a-In-Zn-O (cation ratio In:Zn = 1:5), Zn atom (bonded to 4 O; 3.56 Å from the defect) at an O vacancy (charge +2; the missing O was bonded to 2 In and 2 Zn; nearest metals Zn at 2.0 Å, In at 2.4 Å, Zn at 2.6 Å, In at 2.9 Å and Zn at 3.3 Å)
functional: LAK on r2SCAN geometries
remark: such values missed their lab check; a learned potential made the glass
⁶⁷Zn NQCC (C_Q): 10.6 MHz

a-Ga-Zn-O (cation ratio Ga:Zn = 1:5), Zn atom (bonded to 4 O; 3.91 Å from the defect) at an O vacancy holding one H (charge +1; as H on metal; the missing O was bonded to 4 Zn; nearest metals Zn at 1.8 Å, Zn at 1.9 Å, Zn at 2.6 Å, Zn at 2.7 Å and Zn at 3.1 Å)
functional: r2SCAN meta-GGA
remark: such values missed their lab check; a learned potential made the glass
⁶⁷Zn NQCC (C_Q): -46.4 MHz
EFG tensor asymmetry: 0.25

a-Ga-Zn-O (cation ratio Ga:Zn = 1:1), Zn atom (bonded to 4 O at 1.88 to 2.11 Å), defect-free quenched configuration #7
functional: r2SCAN meta-GGA
remark: such values missed their lab check; a learned potential made the glass
⁶⁷Zn NQCC (C_Q): 22.8 MHz
EFG tensor asymmetry: 0.87

a-In-Zn-O (cation ratio In:Zn = 1:3), Zn atom (bonded to 4 O; 3.11 Å from the defect) at interstitial H (charge -1; as H on metal; nearest metals Zn at 1.5 Å, Zn at 1.8 Å, Zn at 2.1 Å, Zn at 2.7 Å and Zn at 3.1 Å)
functional: HSE06 on r2SCAN geometries
remark: such values missed their lab check; a learned potential made the glass; usually not the lowest form at this charge; the sign means little, as η is near 1
⁶⁷Zn NQCC (C_Q): 14.8 MHz